Simulation summary

Interstitial H in zinc-blende GaAs in F-43m (charge -1) was studied in DFT (PBEsol) (remark: from a small supercell, whose images affect the defect strongly), where its distance from H to As (the 4th to 6th nearest As) equals 2.91 Å and its stretching force constant between H and As (the 4th to 6th nearest As) equals 1.1 eV/Å².

An interstitial H atom (H_i) in c-BAs (q = -1) was studied in HSE06 hybrid DFT (remark: from a small supercell, whose images affect the defect strongly), where its distance from H to As (the 4th to 6th nearest As) equals 2.49 Å and its stretching force constant between H and As (the 4th to 6th nearest As) equals 0.7 eV/Å².